| formula | symmetry | system | functional | remark | result | lab value |
|---|---|---|---|---|---|---|
| CaPt$_3$O$_6$(031) surface | No. 71 | - | r²SCAN | - | surface formation energy 1.24 J/m^2 | - |
| CaRu$_2$O$_6$ | No. 162 | - | r²SCAN | - | modulus of rigidity 49 GPa; Young's modulus E 129 GPa | - |
| PbSe$_2$(112) surface | No. 140 | - | r2SCAN+rVV10 | - | surface formation energy 0.39 J/m^2 | - |
| Zr$_3$Ti$_2$Pt$_3$ | No. 193 | - | r²SCAN | - | ΔE$_f$ -0.97 eV/atom | - |
| BaCaMgWN4 | P21/c | - | DD-r2SCANH with spin-orbit coupling | - | calculated band-gap energy 3.63 eV | - |
| BaLa$_7$Y$_7$HfO$_{24}$ | No. 1 | - | r²SCAN | - | static relative permittivity 34.5 | - |
| KCdInSe$_3$ | No. 9 | - | r2SCAN+rVV10 | - | net magnetic moment μ 0.00 μB per atom | - |
| Ta$_2$Ru$_4$CdSn | No. 141 | temperature: 300 | Boltzmann equation in PET-MAD, on a structure that the potential relaxed and DFT didn't | without scattering by electrons | direction-averaged lattice thermal conductivity at 300 K from the phonon BTE with a machine-learning interatomic potential 14.48 W/(m K); lattice thermal conductivity along the most conductive direction at 300 K from the Boltzmann transport equation with a machine-learned potential 14.62 W/(m K); lattice thermal conductivity along the least conductive direction at 300 K (BTE, machine-learned potential) 14.21 W/(m K); lattice thermal conductivity anisotropy ratio κ$_{max}$/κ$_{min}$ at 300 K (BTE, machine-learned potential) 1.03; average isotopically pure lattice thermal conductivity at 300 K (BTE, machine-learning potential) 15.78 W/(m K); BTE-calculated a-axis lattice thermal conductivity κ$_L$ at T = 300 K using a machine learning potential (MLP) 14.62 W/(m K) | - |
| MgZnTe$_2$ | No. 156 | - | HSE | - | calculated band-gap energy 1.71 eV | - |
| Na$_2$Ca$_2$N | No. 164 | spin-orbit: if heavy | r²SCAN | - | r2SCAN resistivity of a square wire of width 8 nm at 300 K, including any spin-orbit correction 14.8 micro-ohm cm | - |
| Ag₂AuCrS₄(100) | Pbam | - | r²SCAN | - | VBM depth below vacuum 5.64 eV | - |
| K$_3$Ni$_2$O$_4$ | No. 63 | temperature: 300 | Boltzmann equation in PET-OMat, on a structure that the potential relaxed and DFT didn't | without scattering by spins | direction-averaged lattice thermal conductivity at 300 K from the phonon BTE with a machine-learning interatomic potential 2.69 W/(m K); lattice thermal conductivity along the most conductive direction at 300 K from the Boltzmann transport equation with a machine-learned potential 4.41 W/(m K); lattice thermal conductivity along the least conductive direction at 300 K (BTE, machine-learned potential) 1.53 W/(m K); lattice thermal conductivity anisotropy ratio κ$_{max}$/κ$_{min}$ at 300 K (BTE, machine-learned potential) 2.88; average isotopically pure lattice thermal conductivity at 300 K (BTE, machine-learning potential) 2.72 W/(m K); BTE-calculated a-axis lattice thermal conductivity κ$_L$ at T = 300 K using a machine learning potential (MLP) 2.12 W/(m K) | - |
| MgPd$_2$PtAl$_2$ | No. 26 | - | r²SCAN | - | V/N 14.7 Å3/atom | - |
| zinc-blende ScN | F-43m | - | HSE | - | ΔE$_f$ -1.72 eV/atom | ScN (Fm-3m): formation enthalpy = -284.5 kJ/mol (single crystal, 298 K) |
| Ge$_3$SbO$_8$ | No. 71 | - | r²SCAN | - | net magnetic moment μ 0.00 μB per atom | - |
| Cu$_2$GaAlSe$_4$ | No. 121 | temperature: 300 | r²SCAN | - | κ$_L$ along the highest-κ direction at 300 K (r2SCAN, BTE) 7.69 W/(m K); direction-averaged phonon thermal conductivity of the isotopically pure crystal at 300 K from the Boltzmann transport equation with r2SCAN 7.29 W/(m K); four-phonon contribution to the total scattering rate of heat-carrying phonons at 300 K (BTE, r2SCAN) 15.7 %; phonon mean free path at 50% cumulative lattice thermal conductivity at 300 K (BTE, r2SCAN) 163.0 nm; aa component of the lattice thermal conductivity tensor at 300 K (BTE with r2SCAN force constants) 7.69 W/(m K); lattice thermal conductivity along the b axis at 300 K (BTE, r2SCAN) 7.69 W/(m K) | - |
| CsRbHf6O13 | Cm | - | r²SCAN | - | V/N 15.8 Å3/atom | - |
| NH$_4$LiSeO$_4$ | No. 33 | - | r²SCAN | - | B$_0$ 25 GPa | - |
| In6Ga2SeS7 | Pm | - | DD-r2SCANH with spin-orbit coupling | - | calculated band-gap energy 2.35 eV | - |
| NiAs-type PtBi | - | - | r²SCAN | - | B$_0$ 119 GPa | - |
| AuZn$_2$(211) surface | No. 139 | - | r²SCAN | - | work function 4.31 eV | - |
| π-SnSe | - | - | GGA-PBEsol | - | crystal density 6.26 g/cc; ΔE vs. competing phases 20 meV per atom | SnSe (Pnma): density = 6.18 g/cm³ (theoretical (fully dense) density) |
| LaInS$_2$ | No. 166 | - | r2SCAN+rVV10 | - | V/N 28.5 Å3/atom | - |
| AgZn$_3$AuO$_5$ | No. 8 | - | HSE | - | net magnetic moment μ 0.00 μB per atom | - |
| Cs$_2$CuNbTe$_4$ | No. 70 | - | r²SCAN | - | ΔE$_f$ -0.85 eV/atom | - |
| SiO$_2$ | No. 12 | - | r²SCAN | - | modulus of rigidity 19 GPa; Young's modulus E 50 GPa | SiO2 (amorphous, fused quartz): shear modulus = 31 GPa (293 K); SiO2 (amorphous, fused silica): Young's modulus = 76 GPa (298 K) |
| Au$_4$Be$_3$ | No. 123 | - | r²SCAN | - | modulus of rigidity 39 GPa; Young's modulus E 108 GPa | - |
| wurtzite GaN | P63mc | - | G0W0@r2SCAN, before the exciton | - | calculated fundamental gap from G0W0 without electron–hole interaction 3.50 eV | - |
| CdSb2O4 | P42/mbc | temperature: 900, carriers: holes, doping: 19 | r²SCAN | - | P-wave modulus (AMSET input) 59 GPa | - |
| BaAg$_2$SnTe$_4$ | No. 23 | - | r2SCAN+rVV10 | - | B$_0$ 27 GPa | - |
| Be$_5$Si$_2$N$_6$ | No. 51 | temperature: 300 | HSE | - | HSE06 lattice thermal conductivity κ$_{lat}$ in the c direction at 300 K from the phonon Boltzmann equation 71.11 W/(m K) | - |
| Be$_2$Zn$_7$As$_6$ | No. 2 | - | r²SCAN | - | net magnetic moment μ 0.00 μB per atom | - |